Zr at the Σ5 (310)[001] symmetric tilt grain boundary in fcc Al, one solute atom per 1.01 nm² by r2SCAN meta-GGA (remark: not checked against measurements; may depend on the cell's size) -> surface binding energy of the solute relative to a substitutional site in bulk Al, negative for binding, for the site inherited from the cleaved boundary 0.56 eV